Computed values

Formula, System, Functional, Remark, Shift of the vacuum level by the adsorbate (relative to the adsorbate-free surface) [eV]
"hydroxylated α-cristobalite SiO2(101) (single silanols, 4.9 OH/nm²)", "intact adsorbed SiMe3(OMe), adsorbate coverage of 0.61 per nm²", r²SCAN on r²SCAN+rVV10 geometries, -, -0.41
"hydroxylated α-Al2O3(0001), with 15.3 bridging OH per nm²", "adsorbed product of the step O-AlEt2* + H2O → O-AlEt(OH)* + C2H6 (earlier: AlEt3 monomer binds at O-H and loses Et as C2H6), coverage 0.73 per nm²", r²SCAN on r²SCAN+rVV10 geometries, the product may have lower forms, 0.38
hydroxylated m-HfO2(-111) slab with 2.3 singly coordinated and 2.3 bridge-bonded OH groups per nm² of surface, "intact adsorbed CO, adsorbate coverage of 0.76 per nm²", r²SCAN on r²SCAN+rVV10 geometries, -, -0.29
"dimerized Si(100) (2×1) with a monolayer of F, one on each dimer atom", "intact adsorbed pyridine, adsorbate coverage of 0.85 per nm²", r²SCAN on r²SCAN+rVV10 geometries, "at best metastable, as a reacted form is lower", -1.75
amorphous InGaZnO4 bearing 6.9 OH groups per square nanometer, "reacted SiMe3Cl (split into C3H9Si (on O) and Cl (on In)), adsorbate coverage of 0.86 per nm²", r²SCAN on r²SCAN+rVV10 geometries, "one small patch, and a learned potential made the glass; the surface is metastable, as it has a lower form; other products may be lower", -0.08